Calculated properties

Task: estimate the RPBE//r2SCAN+rVV10 result for the reaction In (second layer) + Ge (top layer) → In (top layer) + Ge (second layer) (direct exchange between the top two layers; the two bonded atoms swap places directly, with no adatom or vacancy to help) on clean Ge-terminated Si(001)-(2×1) (2.36 nm² cell) (remark: not checked against measurements).
Answer: forward activation energy 0.66 eV and barrier for the reverse reaction 1.33 eV

Task: estimate the optB88-vdW//rev-vdW-DF2 result for CN on Co/Si-terminated CoSi(100) (remark: the same calculation in rev-vdW-DF2 missed its lab check).
Answer: formation energy relative to CH4(g), NH3(g) and H2(g) 2.19 eV